First-principles data

According to G0W0@ωB97X-D3(BJ)//ωB97X-D3(BJ), gaseous SbCl2(SMe) (name: dichloro(methanethiolato)antimony) (remark: not checked against measurements) has a binding energy of occupied level 2 (counted from the highest, with levels of like energy grouped) of 10.1 eV, a binding energy of occupied level 3 (counted from the highest, with levels of like energy grouped) of 11.4 eV, a binding energy of occupied level 4 (counted from the highest, with levels of like energy grouped) of 11.8 eV, a binding energy of occupied level 5 (counted from the highest, with levels of like energy grouped) of 12.5 eV, a binding energy of occupied level 6 (counted from the highest, with levels of like energy grouped) of 13.6 eV and a binding energy of occupied level 7 (counted from the highest, with levels of like energy grouped) of 13.7 eV. At the HSE06 (relaxed in HSE06) level, one F atom replacing one O atom in amorphous Ga-Zn oxide (Ga:Zn atomic ratio 1:5) (on a fourfold-coordinated O site with Zn neighbors at 1.82, 2.05, 2.12 and 2.18 Å in the defect-free host) (remark: a learned potential made the glass; not checked against measurements; one site in one model; one of its charges may have a lower form) shows a transition level below conduction band (+1/-1) of -0.35 eV. According to binary-encounter-Bethe (BEB) theory on G0W0 levels//ωB97X-D3(BJ), gaseous BMe2(NMe3) (name: dimethyl(trimethylamine)boron) (remark: not checked against measurements) has an electron energy at the peak of the ionization cross section of 69 eV. At the HSE06 hybrid DFT level, a N-on-O substitution (N_O) in monoclinic ZrO2 (O sublattice position coordinated by 4 Zr atoms, mean separation 2.21 Å, total spin magnetization 1 μB (charge state 0), 0 μB (charge state -1), metastable state of the 0 defect) (remark: one charge is never the lowest (negative U); the host also self-traps holes; such energies were too low in their lab check) shows a vertical emission energy if radiative (hole capture at charge -1) of 0.36 eV and a vertical photoionization energy (hole release from charge 0) of 2.68 eV. According to LAK on r2SCAN geometries, an O atom (bonded to 1 Ga and 2 Zn; 2.94 Å from the defect) at interstitial H (charge -1; as a hydroxyl; nearest metals Zn at 2.4 Å, Ga at 2.4 Å, Zn at 2.5 Å, Zn at 2.6 Å and Ga at 2.6 Å) in amorphous In-Ga-Zn-O (In:Ga:Zn = 1:3:6) (remark: such values missed their lab check; a learned potential made the glass; metals trap two of the electrons, and in HSE06 such forms are almost never as stable as charge +1; includes a lasting rearrangement of the glass) has a quadrupole coupling C_Q of ¹⁷O of 4.29 MHz. At the LAK ΔSCF on r2SCAN geometries level, an O atom (bonded to 3 Hf at 2.05 to 2.11 Å; 2.5 Å from the defect's centre; 3.3 Å into the monoclinic HfO2(001) from the electrode's outer plane) at interstitial O (0.9 Å outside the electrode's outer plane) in a stack of monoclinic HfO2(001) slab contacted on both sides by TiN(111) (remark: atoms' shifts narrowly missed their lab check; one small model of the interface) shows a core-level O 1s binding-energy shift (relative to the same atom without the defect) of -0.03 eV. At the DD-r2SCAN + one-dimensional multiphonon theory with HSE06 coupling level, a F-on-O substitution (F_O) in sinoite (Si2N2O) (overall spin moment 1 μB when the defect charge is 0, 0 μB when it is -1, metastable arrangement when it is -1) (remark: one charge is never the lowest (negative U); such values missed their lab check badly, and real capture can be far faster) shows a direct multiphonon capture cross-section at 300 K (electron capture at charge 0) of 1.3e-15 cm². According to ωB97M-V/SMD//B3LYP-D4, the aqueous scission of the silicon–oxygen bond in Si(OSiH3)2(OH)-OSiH3 (a molecular model for SiO2) by H3PO4 in the presence of H3O⁺ (3 extra explicit H2O, [preassociated etchant] = 1 M, associative mechanism) (remark: this method missed its lab check; in ωB97M-V/SMD it lies below a neighboring minimum, so is no barrier from that side) has a Gibbs energy of the third transition state relative to the separated reactants (Si-O breaks, 25 °C) of 68.9 kJ/mol.